First-principles data

1. a-InGaZnO4 (cooling rate 3 K/ps), O atom (bonded to 1 Ga and 2 Zn; 3.83 Å from the defect) at interstitial H (charge -1; as a hydroxyl; nearest metals Zn at 2.5 Å, Ga at 2.7 Å, Ga at 2.8 Å, Zn at 2.8 Å and In at 2.9 Å): r²SCAN (remark: such values missed their lab check; a learned potential made the glass; metals trap two of the electrons, and in HSE06 such forms are almost never as stable as charge +1) quadrupole coupling C_Q of ¹⁷O 5.06 MHz, field-gradient asymmetry η 0.60